- aluminum [Fm-3m], F-F pair (F off-centre on a vacant Al site), 108 atoms in the defect-free supercell: r2SCAN meta-GGA (remark: the two sharing one site, which wasn't tried, may be lower) F–F distance in the lowest-energy configuration found 2.27 Å